Relaxed structures from a DFT study of the reaction CH3* → CH3(g) (desorption of a radical) at a surface In atom on otherwise clean InAs(110)

They can include metastable forms and reference structures, such as a clean host or a free molecule. Learned potentials proposed many of the starting structures, and made any amorphous part.

A slab (As30CH15In30, net moment 1 μB), relaxed in r2SCAN+rVV10 with the first 24 atoms held:
76
Lattice="12.9031 0 0 0 12.1652 0 0 0 25" pbc="T T F"
H 0 1.01 6
H 4.301 1.01 6
H 8.602 1.01 6
H 0 7.093 6
H 4.301 7.093 6
H 8.602 7.093 6
H 2.151 3.679 6.18
H 6.452 3.679 6.18
H 10.753 3.679 6.18
H 2.151 9.761 6.18
H 6.452 9.761 6.18
H 10.753 9.761 6.18
In 0 0 7.429
In 4.301 0 7.429
In 8.602 0 7.429
As 2.151 4.562 7.429
As 6.452 4.562 7.429
As 10.753 4.562 7.429
In 0 6.083 7.429
In 4.301 6.083 7.429
In 8.602 6.083 7.429
As 2.151 10.645 7.429
As 6.452 10.645 7.429
As 10.753 10.645 7.429
In 2.149 2.957 9.541
In 6.453 2.957 9.541
In 10.752 2.96 9.546
In 2.159 9.036 9.541
In 6.443 9.036 9.541
In 10.753 9.038 9.541
As -0.001 1.427 9.603
As 4.301 1.429 9.603
As 8.603 1.426 9.603
As 0.002 7.516 9.603
As 4.301 7.501 9.612
As 8.6 7.516 9.603
As 2.15 4.453 11.712
As 6.452 4.454 11.711
As 10.753 4.45 11.727
In 0.001 5.989 11.731
In 8.601 5.989 11.73
As 2.155 10.514 11.732
As 6.448 10.514 11.732
As 10.753 10.521 11.728
In 0.004 12.059 11.724
In 4.301 12.062 11.723
In 8.599 12.058 11.724
In 4.301 5.985 11.757
As 0.027 1.47 13.837
As 4.301 1.463 13.848
As 8.576 1.47 13.837
As 4.301 7.437 13.921
As 0.012 7.532 13.875
As 8.59 7.533 13.874
In 2.18 3.038 13.976
In 6.423 3.038 13.975
In 10.753 2.965 13.953
In 2.202 9.031 13.967
In 6.399 9.031 13.967
In 10.753 9.051 13.966
In 0.003 11.658 15.523
In 8.598 11.657 15.524
In 0.01 5.541 15.578
In 8.596 5.542 15.577
In 4.301 11.659 15.551
As 2.182 4.326 16.239
As 6.421 4.33 16.235
In 4.299 5.967 16.167
As 10.754 4.263 16.262
As 2.148 10.372 16.26
As 6.454 10.372 16.26
As 10.752 10.381 16.258
C 4.299 7.27 17.905
H 3.411 7.902 17.884
H 5.189 7.9 17.889
H 4.295 6.665 18.812

A slab (As30CH15In30, net moment 1 μB), relaxed in r2SCAN+rVV10 with the first 24 atoms held:
76
Lattice="12.9031 0 0 0 12.1652 0 0 0 25" pbc="T T F"
H 0 1.01 6
H 4.301 1.01 6
H 8.602 1.01 6
H 0 7.093 6
H 4.301 7.093 6
H 8.602 7.093 6
H 2.151 3.679 6.18
H 6.452 3.679 6.18
H 10.753 3.679 6.18
H 2.151 9.761 6.18
H 6.452 9.761 6.18
H 10.753 9.761 6.18
In 0 0 7.429
In 4.301 0 7.429
In 8.602 0 7.429
As 2.151 4.562 7.429
As 6.452 4.562 7.429
As 10.753 4.562 7.429
In 0 6.083 7.429
In 4.301 6.083 7.429
In 8.602 6.083 7.429
As 2.151 10.645 7.429
As 6.452 10.645 7.429
As 10.753 10.645 7.429
In 6.452 2.938 9.518
In 2.153 2.952 9.537
In 10.753 2.95 9.538
In 2.156 9.029 9.534
In 6.438 9.035 9.54
In 10.758 9.036 9.536
As 0.003 1.429 9.603
As 4.299 1.421 9.61
As 8.604 1.42 9.61
As 0.001 7.509 9.608
As 4.3 7.499 9.618
As 8.601 7.523 9.596
As 2.147 4.438 11.722
As 10.755 4.438 11.729
As 6.451 4.456 11.675
In 0.002 5.977 11.73
In 8.611 5.975 11.699
As 2.145 10.507 11.727
As 6.443 10.503 11.743
As 10.76 10.527 11.72
In 4.292 12.042 11.723
In 8.593 12.04 11.723
In 0.006 12.063 11.721
In 4.288 5.97 11.753
In 6.427 2.939 13.849
As 8.607 7.559 13.822
As 4.277 1.431 13.869
As 8.596 1.437 13.865
As 0.034 1.456 13.853
In 10.762 2.944 13.941
As 4.301 7.426 13.928
As 0.013 7.503 13.889
In 2.191 9.024 13.949
In 10.783 9.059 13.944
In 2.175 3.036 13.983
In 6.393 9.023 13.976
In 8.743 5.604 15.518
In 0.005 11.639 15.534
In 8.601 11.611 15.544
In 0 5.523 15.592
In 4.297 11.616 15.565
As 6.342 4.653 15.846
In 3.986 6.049 16.203
As 2.107 4.216 16.323
As 10.757 4.211 16.294
As 2.141 10.334 16.264
As 6.454 10.338 16.284
As 10.763 10.344 16.265
H 5.192 7.852 17.873
C 4.268 7.282 17.963
H 3.428 7.972 18.051
H 4.309 6.643 18.845
